Computed values

We ran r2SCAN+rVV10 on La4Cu2O (space group C2/m) and found that its calculated band gap is 0.00 eV.